Simulation summary

compound; symmetry; method; N(E) within ~0.2 eV of EF [states/eV per atom]; average Fermi velocity [10⁵ m/s]; GH [GPa]; E_VRH [GPa]; elastic constant C11 [GPa]; elastic constant C12 [GPa]
TaPtNi₂; I4/mmm, no. 139; DFT-PBEsol; 0.404; 4.344; 108.2; 285.1; 377.1; 232.4